compound	system	theory	remark	result
isolated neutral Rh–Au atom pair	lowest electronic state found, head-on collision, vs. center-of-mass energy	scalar-relativistic ωB97M-V	not checked against measurements	distance of closest approach at 1000 eV 0.741 Å; distance of closest approach at 3000 eV 0.545 Å
isolated neutral P–Co atom pair	lowest electronic state found, head-on collision, vs. center-of-mass energy	scalar-relativistic MP2	not checked against measurements; far from CCSD(T), as second order isn't enough	distance of closest approach at 1 eV 1.445 Å; distance of closest approach at 3 eV 1.395 Å; distance of closest approach at 10 eV 1.276 Å